First-principles data

[HSE06] AlN, N-N pair (Nᵢ–Nᵢ), charge -1, spin 1/2, about C1 symmetry, nucleus: Al with 4 N at 1.82 to 1.90 Å, 4.18 Å from the atom with the most spin: e²qQ/h of ²⁷Al = -5.11 MHz, asymmetry parameter η = 0.60, integrated spin magnetization in the atom's Voronoi volume = 0.006 electrons, atomic s spin population ρs (PAW sphere) = 0.001 electrons, local p-channel spin population (PAW-sphere projection) = 0.003 electrons, Nd↑ − Nd↓ in the atom's PAW sphere = 0.002 electrons
[r²SCAN on HSE06 geometries] alpha-Al₂O₃ (R-3c), Au at an interstitial site, charge 0, spin 1/2, about C1 symmetry, nucleus: Al with 5 O at 1.77 to 2.10 Å, 2.41 Å from the atom with the most spin (remark: this charge is never the stable one): e²qQ/h of ²⁷Al = -6.75 MHz, integrated spin magnetization in the atom's Voronoi volume = 0.044 electrons